Simulation summary

KNiPO₄·H₂O (Pmn2₁, orthorhombic) / DFT (r2SCAN) / density 3.27 g/cm³ / energy above competing phases -14 meV/atom / cohesive energy 4.60 eV/atom
VAuCl₆ (P1̄, triclinic) / hybrid DFT (HSE06) / calculated band gap 0.94 eV